Simulation summary

AgCd₂GaSe₂S₂ (space group #6)
functional: r2SCAN+rVV10
electronic DOS at the Fermi energy: 0.044 per eV per atom

Ba₂Sc₂Sn₂O (space group #139)
functional: r2SCAN
electronic DOS at the Fermi energy: 0.008 per eV per atom

KPdPu₂Se₄ (space group #63)
functional: r2SCAN+rVV10
electronic DOS at the Fermi energy: 0.52 per eV per atom

Nb₅Pd₄Au (space group #123)
functional: r2SCAN
electronic DOS at the Fermi energy: 0.72 per eV per atom

ZrTi3Rh6 (space group P21/m)
functional: r2SCAN
electronic DOS at the Fermi energy: 0.55 per eV per atom

CaIrSb (space group #62)
functional: r2SCAN
electronic DOS at the Fermi energy: 0.47 per eV per atom

LaMg₃Ag₂ (space group #12)
functional: r2SCAN
electronic DOS at the Fermi energy: 0.72 per eV per atom

Ca2Pd3AuSn4 (space group P-4m2)
functional: r2SCAN
electronic DOS at the Fermi energy: 0.40 per eV per atom